Computed values

filled skutterudite Co$_{4}$YbP$_{12}$ by r2SCAN -> Co magnetic moment 0.18 Bohr magnetons